Calculated properties

Crystal	Method	Remark	φ_Bp [eV]
crystalline Mo3TaC4 on amorphous Al2O3 with 7 O/nm² between them	r2SCAN with HSE06 band edges	a learned potential made the glass; doubtful	3.515